compound & case & method & remark & result \\
\hline
Cu substituting for Ru at the Σ5 (310)[001] symmetric tilt grain boundary in CsCl-type RuAl & one solute atom per 0.84 nm² & r2SCAN & not checked against measurements & change in Griffith work of interfacial separation per solute atom (Rice-Wang, negative if embrittling), solute at the energetically preferred site on either fracture surface -0.70 eV; change in work of separation per unit area (solute at its most stable site on either fracture surface) -0.13 J/m²; FS segregation energy of the solute from a substitutional site in bulk RuAl, minimum-energy site on either fracture surface (negative = bound) -0.66 eV \\
Ni in the symmetric tilt Σ3(112)/[1-10] GB of fcc Cu & one solute atom per 0.63 nm² & r2SCAN & only its sign was checked against measurements & change in Griffith work of interfacial separation per solute atom (Rice-Wang, negative if embrittling), solute at the energetically preferred site on either fracture surface 0.01 eV; change in work of separation per unit area (solute at its most stable site on either fracture surface) 0.00 J/m² \\
arsenic substituted for silicon at the (011) twin boundary in C54-structured TiSi$_{2}$ & one solute atom per 1.13 nm², with a the shortest axis and c the longest & PBEsol & not checked against measurements & Rice-Wang change in work of separation per solute atom, solute left in its as-cleaved position (negative if embrittling) -0.75 eV \\
Cl on the Al sublattice at the Σ7 (321)[-111] symmetric tilt GB of CsCl-ordered NiAl & one solute atom per 0.92 nm² & r2SCAN & not checked against measurements & Rice-Wang change in work of separation per solute atom, solute left in its as-cleaved position (negative if embrittling) -2.78 eV; ΔW$_{sep}$ per unit area, no solute redistribution after cleavage -0.48 J/m²; surface binding energy of the solute with respect to a substitutional site in bulk NiAl, solute left in place on cleavage, negative for binding -4.46 eV \\
Si-site B at the symmetric tilt grain boundary with (103) boundary plane and [010] tilt axis in C11b MoSi$_{2}$ & one solute atom per 0.99 nm² & PBEsol & not checked against measurements & change in Griffith work of interfacial separation per solute atom (Rice-Wang, negative if embrittling), solute at the energetically preferred site on either fracture surface -0.03 eV \\
Mn at the fcc Rh Σ9 (114)[1-10] symmetric tilt GB & one solute atom per 1.23 nm² & RPBE & only its sign in r2SCAN was checked against measurements; the fracture surfaces are metastable & change in Griffith work of interfacial separation per solute atom (Rice-Wang, negative if embrittling), solute at the energetically preferred site on either fracture surface 0.01 eV \\
O at the (10-12)[1-210] symmetric tilt grain boundary of hcp Ru & one solute atom per 0.69 nm² & r2SCAN & only its sign was checked against measurements & change in Griffith work of interfacial separation per solute atom (Rice-Wang, negative if embrittling), solute at the energetically preferred site on either fracture surface -3.23 eV; change in work of separation per unit area (solute at its most stable site on either fracture surface) -0.76 J/m² \\
nitrogen at the Σ3 (110) twist boundary in body-centered cubic molybdenum & one solute atom per 0.84 nm² & RPBE & only its sign in r2SCAN was checked against measurements & change in Griffith work of interfacial separation per solute atom (Rice-Wang, negative if embrittling), solute at the energetically preferred site on either fracture surface -1.19 eV \\
oxygen at the coincidence-lattice interface between Ru(0001) and the Ta-terminated (0001) face of WC-type TaN & one solute atom per 1.01 nm², matched at 16:13 surface cells, rotated by 13.9°, TaN strained by 2.2% and 2.2% & r2SCAN & this method missed its lab check; an idealized interface, with no sites tried inside the TaN; the host has moments that may be an artifact; the conductor would break within itself first & solute-induced change in the work of separation per solute atom in the Rice-Wang model, solute on the Ru side after fracture (negative = embrittling) -0.45 eV; solute-induced change in work of separation, with the solute on the Ru side after fracture -0.07 J/m² \\
Mo substituting for Si at the (110) twin boundary in MnP-type NiSi & one solute atom per 0.68 nm² & PBEsol & not checked against measurements; the fracture surfaces are metastable & change in Griffith work of interfacial separation per solute atom (Rice-Wang, negative if embrittling), solute at the energetically preferred site on either fracture surface -0.33 eV \\
interstitial C at the (211) twin boundary in θ-CuAl2 & one solute atom per 0.74 nm² & r2SCAN & not checked against measurements & Rice-Wang change in work of separation per solute atom, solute left in its as-cleaved position (negative if embrittling) -0.11 eV; ΔW$_{sep}$ per unit area, no solute redistribution after cleavage -0.02 J/m²; free-surface segregation energy of an interstitial solute in bulk CuAl$_{2}$, solute at its post-cleavage position without relocation (negative if favourable) -0.31 eV \\
C at the coincidence interface of Cu(111) with Ta-terminated trigonal Ta2N(0001) & one solute atom per 0.72 nm², matched at 13:9 surface cells, rotated by 13.9°, Ta2N strained by -1.2% and -1.2% & r2SCAN & this method missed its lab check; an idealized interface, with no sites tried inside the Ta2N; the conductor would break within itself first & free-surface minus interface segregation energy per solute atom (Rice-Wang, negative = embrittling), with the solute on the Ta$_{2}$N fracture surface -0.80 eV; ΔW$_{sep}$ (solute on the Ta$_{2}$N fracture surface) -0.18 J/m² \\
Sb substituting for Si at the coincidence interface of C54 TiSi2(001) with Ru(0001) & one solute atom per 0.79 nm², matched at 1:3 surface cells, rotated by 29.9°, Ru strained by 2% and 1.4%, with a the shortest axis and c the longest & r2SCAN & this method missed its lab check; an idealized interface, with no sites tried inside the Ru; the conductor would break within itself first & free-surface minus interface segregation energy per solute atom (Rice-Wang, negative = embrittling), with the solute on the TiSi$_{2}$ fracture surface -1.54 eV; ΔW$_{sep}$ (solute on the TiSi$_{2}$ fracture surface) -0.31 J/m² \\
Σ5 (310)[001] symmetric tilt coincidence-site-lattice boundary in CsCl-type IrAl with Cl occupying the Ir site & one solute atom per 0.85 nm² & RPBE & not checked against measurements & change in Griffith work of interfacial separation per solute atom (Rice-Wang, negative if embrittling), solute at the energetically preferred site on either fracture surface -3.79 eV \\
Cu at the coincidence interface of Ru(0001) with Ti(0001) & one solute atom per 1.01 nm², matched at 16:13 surface cells, rotated by 13.9°, Ti strained by 2.2% and 2.2% & RPBE & the same calculation in r2SCAN missed its lab check; an idealized interface, with no sites tried inside the Ti; the conductor would break within itself first & solute-induced change in the work of separation per solute atom in the Rice-Wang model, solute on the Ru side after fracture (negative = embrittling) -0.34 eV \\
silicon at the coincidence-lattice interface of molybdenum (110) with the tantalum-terminated (0001) face of WC-type TaN & one solute atom per 1.05 nm², matched at 15:14 surface cells, rotated by 0.4°, TaN strained by 1.4% and -0.7% & PBEsol & the same calculation in r2SCAN missed its lab check; an idealized interface, with no sites tried inside the TaN & solute-induced change in the work of separation per solute atom in the Rice-Wang model, solute on the Mo side after fracture (negative = embrittling) -0.75 eV \\
F at the Σ3 (111)[1-10] symmetric tilt grain boundary in bcc W & one solute atom per 0.70 nm² & PBEsol & only its sign in r2SCAN was checked against measurements & change in Griffith work of interfacial separation per solute atom (Rice-Wang, negative if embrittling), solute at the energetically preferred site on either fracture surface -3.83 eV \\
Al_Si substitution at the CSL Σ5 (210)[001] symmetric tilt boundary in CaF2-structured NiSi$_{2}$ & one solute atom per 1.30 nm² & r2SCAN & not checked against measurements; the cut leaves faces that lie above the crystal's plain ones & change in Griffith work of interfacial separation per solute atom (Rice-Wang, negative if embrittling), solute at the energetically preferred site on either fracture surface 0.38 eV; change in work of separation per unit area (solute at its most stable site on either fracture surface) 0.05 J/m²; FS segregation energy of the solute from a substitutional site in bulk NiSi$_{2}$, minimum-energy site on either fracture surface (negative = bound) 0.43 eV \\
interfacial N in the Mo(110)/Si$_{3}$N$_{4}$(0001) coincidence interface (beta polymorph of Si$_{3}$N$_{4}$) & one solute atom per 1.05 nm², matched at 15:2 surface cells, rotated by 19.5°, Si3N4 strained by 3.6% and 1.5% & r2SCAN & this method missed its lab check; an idealized interface, with no sites tried inside the Si3N4; the fracture surfaces are metastable & solute-induced change in the work of separation per solute atom in the Rice-Wang model, solute on the Mo side after fracture (negative = embrittling) -0.61 eV; solute-induced change in work of separation, with the solute on the Mo side after fracture -0.09 J/m² \\
Si substituting for Al at the Σ3 (111)[1-10] symmetric tilt grain boundary in RhAl with the CsCl structure & one solute atom per 0.61 nm² & PBEsol & not checked against measurements; the fracture surfaces are metastable & change in Griffith work of interfacial separation per solute atom (Rice-Wang, negative if embrittling), solute at the energetically preferred site on either fracture surface -0.59 eV \\
S segregant at the N-terminated Ir(111)/TiN(111) coincidence interface & one solute atom per 1.02 nm², matched at 16:13 surface cells, rotated by 13.9°, TiN strained by 0.8% and 0.8% & PBEsol & the same calculation in r2SCAN missed its lab check; an idealized interface, with no sites tried inside the TiN & free-surface minus interface segregation energy per solute atom (Rice-Wang, negative = embrittling), with the solute on the TiN fracture surface -0.24 eV \\
interfacial P in the Rh(111)/Si$_{3}$N$_{4}$(0001) coincidence interface (beta polymorph of Si$_{3}$N$_{4}$) & one solute atom per 1.56 nm², matched at 25:3 surface cells, rotated by 30°, Si3N4 strained by 2% and 2% & RPBE & the same calculation in r2SCAN missed its lab check; an idealized interface, with no sites tried inside the Si3N4 & solute-induced change in the work of separation per solute atom in the Rice-Wang model, solute on the Rh side after fracture (negative = embrittling) -0.03 eV \\
Ta segregant at the Ti-terminated Cu(111)/TiN(111) coincidence interface & one solute atom per 0.66 nm², matched at 4:3 surface cells, rotated by 30°, TiN strained by -2.4% and -2.4% & RPBE & the same calculation in r2SCAN missed its lab check; an idealized interface, with no sites tried inside the TiN; the conductor would break within itself first & free-surface minus interface segregation energy per solute atom (Rice-Wang, negative = embrittling), with the solute on the TiN fracture surface 1.51 eV \\
H in an interstitial site at the commensurate RuAl(110)/TiN(111) interface with N termination on the TiN side & one solute atom per 1.64 nm², matched at 13:21 surface cells, rotated by 11.3°, TiN strained by 1.7% and -1.2% & PBEsol & the same calculation in r2SCAN missed its lab check; an idealized interface, with no sites tried inside the TiN & free-surface minus interface segregation energy per solute atom (Rice-Wang, negative = embrittling), with the solute on the RuAl fracture surface -0.84 eV \\
P solute atom in the Σ7 (321)/[-111] symmetric tilt GB in face-centred cubic Ir & one solute atom per 0.83 nm² & PBEsol & only its sign in r2SCAN was checked against measurements & change in Griffith work of interfacial separation per solute atom (Rice-Wang, negative if embrittling), solute at the energetically preferred site on either fracture surface -1.83 eV \\
Ti incorporated on the Si sublattice where Si-terminated CoSi$_{2}$(111) meets Ta-terminated WC-type TaN(0001) in a coincidence lattice & one solute atom per 0.86 nm², matched at 7:12 surface cells, rotated by 10.9°, TaN strained by -2.2% and -2.2% & PBEsol & the same calculation in r2SCAN missed its lab check; an idealized interface, with no sites tried inside the TaN; the conductor would break within itself first & free-surface minus interface segregation energy per solute atom (Rice-Wang, negative = embrittling), with the solute on the TaN fracture surface 3.29 eV \\
interstitial C at the coincidence interface of B20 CoSi(001) with Ru(0001) & one solute atom per 0.96 nm², matched at 5:15 surface cells, rotated by 11.6°, Ru strained by 2.5% and -1.4% & RPBE & the same calculation in r2SCAN missed its lab check; an idealized interface, with no sites tried inside the Ru; the interface was relaxed in a higher electronic state; the host has moments that may be an artifact; the conductor would break within itself first & free-surface minus interface segregation energy per solute atom (Rice-Wang, negative = embrittling), with the solute on the CoSi fracture surface 0.62 eV \\
interfacial Si in the Ir(111)/Si$_{3}$N$_{4}$(0001) coincidence interface (beta polymorph of Si$_{3}$N$_{4}$) & one solute atom per 1.60 nm², matched at 25:3 surface cells, rotated by 30°, Si3N4 strained by 3.2% and 3.2% & PBEsol & the same calculation in r2SCAN missed its lab check; an idealized interface, with no sites tried inside the Si3N4; includes a transfer of charge that parted faces wouldn't have & free-surface minus interface segregation energy per solute atom (Rice-Wang, negative = embrittling), with the solute on the Si$_{3}$N$_{4}$ fracture surface 1.48 eV \\
interstitial C at the coincidence interface of B20 CoSi(001) with bcc Ta(110) & one solute atom per 1.15 nm², matched at 6:15 surface cells, rotated by 1°, Ta strained by 2.7% and -3.2% & PBEsol & the same calculation in r2SCAN missed its lab check; an idealized interface, with no sites tried inside the Ta; the interface was relaxed in a higher electronic state; the conductor would break within itself first & solute-induced change in the work of separation per solute atom in the Rice-Wang model, solute on the Ta side after fracture (negative = embrittling) -0.51 eV \\
Sb_Si substitutional defect at the Σ11 (113) symmetric [1-10]-tilt grain boundary in fluorite CoSi$_{2}$ & one solute atom per 0.94 nm² & r2SCAN & not checked against measurements; the host has moments that may be an artifact; the fracture surfaces are metastable & change in Griffith work of interfacial separation per solute atom (Rice-Wang, negative if embrittling), solute at the energetically preferred site on either fracture surface -2.13 eV; change in work of separation per unit area (solute at its most stable site on either fracture surface) -0.36 J/m²; FS segregation energy of the solute from a substitutional site in bulk CoSi$_{2}$, minimum-energy site on either fracture surface (negative = bound) -2.75 eV \\
silicon at the coincidence-lattice interface of copper (111) with the tantalum-terminated (0001) face of WC-type TaN & one solute atom per 0.66 nm², matched at 4:3 surface cells, rotated by 30°, TaN strained by -0.6% and -0.6% & RPBE & the same calculation in r2SCAN missed its lab check; an idealized interface, with no sites tried inside the TaN; the conductor would break within itself first & solute-induced change in the work of separation per solute atom in the Rice-Wang model, solute on the Cu side after fracture (negative = embrittling) 0.24 eV \\
interstitial C at the coincidence interface of tetragonal MoSi$_{2}$(110) with N-terminated TiN(111) & one solute atom per 0.71 nm², matched at 4:9 surface cells, rotated by 0.1°, TiN strained by 0.9% and 0.6% & RPBE & the same calculation in r2SCAN missed its lab check; an idealized interface, with no sites tried inside the TiN; the fracture surfaces are metastable & free-surface minus interface segregation energy per solute atom (Rice-Wang, negative = embrittling), with the solute on the MoSi$_{2}$ fracture surface -1.06 eV \\